Simulation summary

BaS3Sn [C2/m, monoclinic] / rev-vdW-DF2 / hole conductivity effective mass (directional harmonic mean) 0.610 m_e
RhS6Sc3 [R-3, rhombohedral] / DFT-HSE06 / hole conductivity effective mass (directional harmonic mean) 0.463 m_e
AgLi2PS4 [I-42m, tetragonal] / DFT-PBEsol / hole conductivity effective mass (directional harmonic mean) 1.058 m_e / G_Hill 14.33 GPa / modulus of elasticity (Hill average) 38.69 GPa / elastic constant C11 62.51 GPa / elastic constant C12 42.43 GPa
AlGaSb2 [Pmm2, orthorhombic] / MGGAC / hole conductivity effective mass (directional harmonic mean) 0.208 m_e
AuCdCuGeS3Te [P1, triclinic] / DFT-r2SCAN / hole conductivity effective mass (directional harmonic mean) 0.596 m_e / maximum phonon frequency at Γ (simulation cell) 355.3 cm⁻¹ / energy relative to the composition-weighted average of Cu2CdGeS3Te and Au2CdGeS3Te in their Cm forms 1.003 meV/atom
Al2Se5 [I4/m, tetragonal] / MS-PBEl / hole conductivity effective mass (directional harmonic mean) 0.932 m_e
GeS4Sn3 [Pm, monoclinic] / DFT-r2SCAN / hole conductivity effective mass (directional harmonic mean) 0.417 m_e
NaCdP [F-43m] / SCAN+rVV10 / hole conductivity effective mass (directional harmonic mean) 0.133 m_e
Al5As4InP2 [P3m1, trigonal] / DFT (LDA) / hole conductivity effective mass (directional harmonic mean) 0.301 m_e
GaPS2Se2 [C2, monoclinic] / WC / hole conductivity effective mass (directional harmonic mean) 0.602 m_e
Pb4Se4SnTe [R3m, rhombohedral] / DFT-r2SCAN (remark: doubtful) / hole conductivity effective mass (directional harmonic mean) 0.108 m_e
I6LiRbTe [P312, trigonal] / PBEsol+D3 (remark: doubtful: it relaxed to a cell whose proportions differ from the given one's by over 8%) / hole conductivity effective mass (directional harmonic mean) 3.107 m_e / G_Hill 2.97 GPa / modulus of elasticity (Hill average) 8.36 GPa / elastic constant C11 24.64 GPa / elastic constant C12 15.88 GPa
BBaF2InO3 [P6_3/m, hexagonal] / DFT-HSE06 (remark: doubtful) / hole conductivity effective mass (directional harmonic mean) 2.780 m_e
Ge3S5Se [R3, rhombohedral] / SCAN+rVV10 / hole conductivity effective mass (directional harmonic mean) 0.482 m_e
BaCd2O2S2Sr [P3m1, trigonal] / LDA+U / hole conductivity effective mass (directional harmonic mean) 0.507 m_e
HOSeY [P2_1/m, monoclinic] / DFT (LDA) (remark: doubtful) / hole conductivity effective mass (directional harmonic mean) 0.793 m_e
C2O4Si [C2/c, monoclinic] / r2SCAN+rVV10 (remark: doubtful) / hole conductivity effective mass (directional harmonic mean) 3.194 m_e
AlIn3N6Sc2 [C2/m, monoclinic] / DFT (LDA) / hole conductivity effective mass (directional harmonic mean) 0.464 m_e
Cd3ZnS3Te [R3m] / DFT-PBEsol / hole conductivity effective mass (directional harmonic mean) 0.242 m_e / G_Hill 18.80 GPa / modulus of elasticity (Hill average) 50.91 GPa / elastic constant C11 86.45 GPa / elastic constant C12 43.47 GPa
CdPb2S2Se [P3m1, trigonal] / DFT-PBEsol / hole conductivity effective mass (directional harmonic mean) 0.357 m_e / G_Hill 25.27 GPa / modulus of elasticity (Hill average) 67.03 GPa / elastic constant C11 95.14 GPa / elastic constant C12 48.50 GPa
GeP4SiZn2 [I-4, tetragonal] / DFT (LDA) / hole conductivity effective mass (directional harmonic mean) 0.268 m_e / G_Hill 57.28 GPa / modulus of elasticity (Hill average) 142.6 GPa / elastic constant C11 146.8 GPa / elastic constant C12 65.01 GPa / elastic constant C13 67.46 GPa
Cd2CsP2Rb [P4mm, tetragonal] / DFT-PBEsol / hole conductivity effective mass (directional harmonic mean) 0.454 m_e / G_Hill 15.69 GPa / modulus of elasticity (Hill average) 38.69 GPa / elastic constant C11 65.69 GPa / elastic constant C12 12.40 GPa
half-Heusler GeIrNb / r2SCAN+SOC / hole conductivity effective mass (directional harmonic mean) 0.990 m_e
Cd2HgZnS4 [P3m1] / r2SCAN+D3(BJ) / hole conductivity effective mass (directional harmonic mean) 0.341 m_e